r2SCAN+rVV10 predicts that the (100) surface plane of As4Ba3Mg2 (space group C2/m, no. 12) (terminated by a half layer of Ba, with As beneath) has an electron work function of 1.70 eV.

r²SCAN gives the (312) surface plane of Rh5Sb5Ta4 (space group I-4, no. 82) (terminated by Ta2RhSb3 (out of Ta4Rh3Sb4), with Rh (out of RhSb) and Rh beneath and, on the other side, terminated by Sb (out of RhSb), with Ta2Rh3Sb (out of Ta4Rh4Sb4) and RhSb beneath) an average surface formation energy of 1.84 J/m^2 and an average isotropic surface stress (positive = tensile) of 0.9 N/m.

HSE predicts that the (110) surface plane of C28H26Mn2N4O10 (space group P-1, no. 2) (H-terminated, with MnCH beneath, from the bulk band edges) has an E_vac − E_CBM of 3.59 eV.

r²SCAN predicts that the dilute limit of Si doping in CsCl-type CoFe (remark: it replaces Fe; with a chemical potential of -0.43 eV for the replaced atom) has an E_sol relative to the pure solute element of -1.02 eV.

r2SCAN+U predicts that the (001) surface plane of CaFe3O13P3 (space group P21/m, no. 11) (O-terminated, with O and P beneath, from the bulk band edges) has an ionization energy of 8.37 eV.

r2SCAN with HSE06 band edges predicts that a substitutional Li impurity at the Sr site in O9Sr4Ta2 (space group P63/m, no. 176) (Wyckoff 4f, x = 1/3, y = 2/3, z = 0.14) (remark: further charges may be stable) has a charge-state transition level (-1/+1) referenced to the VBM of 1.13 eV and a charge-state transition level (-1/+1) under the CBM of 4.76 eV.

r2SCAN+rVV10 gives the (001) surface plane of C8H6Br2CdN4 (space group Cmcm, no. 63) (Br-terminated, with CdC8N4H6 beneath) an E_SS − E_V (filled surface states) of 0.35 eV and a direction-averaged surface stress (tensile positive) of 0.1 N/m.

HSE predicts that the (001) surface plane of As4Cd2Sn (space group Pnma, no. 62) (terminated by 2 As, with 2 Cd beneath, from the bulk band edges) has an E_vac − E_CBM of 4.14 eV.